DFT results

Calculations on perovskite CaTiO3 with 2 substitutional Y_Ti and 1 V_O in 8 formula units (lowest-energy configuration found, zero stress, space group P1) with HSE06 on r2SCAN+rVV10 geometries (remark: not checked against measurements) yield a calculated band gap of 4.8 eV.